## rutile TiO2 codoped with 2 Sc_Ti and 1 W_Ti per 16 f.u., energetically most favorable arrangement found, stress-free monoclinic cell (Cm)
GGA-PBEsol results
remark: not checked against measurements; the rutile cell can't hold a distortion that may lower it
lowest zone-center optical phonon frequency of the 48-atom cell without LO-TO splitting: 42 cm^-1
highest long-wavelength optical phonon frequency (48-atom cell, no longitudinal-transverse splitting): 845 cm^-1

## anatase TiO2 with 1 In for Ti and 1 interstitial Li in 16 formula units, lowest arrangement found, stress-free, space group P1
GGA-PBEsol results
remark: not checked against measurements; functionals give different space groups
lowest zone-center optical phonon frequency of the 49-atom cell without LO-TO splitting: 60 cm^-1
highest long-wavelength optical phonon frequency (49-atom cell, no longitudinal-transverse splitting): 813 cm^-1

## perovskite-type BaTiO3/BaZrO3 superlattice with (111) interfaces, 1 and 1 cation planes in turn, stress-free, space group Fm-3m
GGA-PBEsol results
remark: not checked against measurements
lowest zone-center optical phonon frequency of the 40-atom cell without LO-TO splitting: 92 cm^-1
highest long-wavelength optical phonon frequency (40-atom cell, no longitudinal-transverse splitting): 777 cm^-1

## BaTiO3 (perovskite, 8 f.u. cell, 1 La in place of Ba, 1 N in place of O), energetically most favorable arrangement found, stress-free monoclinic cell (Cm)
GGA-PBEsol results
remark: not checked against measurements
lowest zone-center optical phonon frequency of the 40-atom cell without LO-TO splitting: 70 cm^-1
highest long-wavelength optical phonon frequency (40-atom cell, no longitudinal-transverse splitting): 818 cm^-1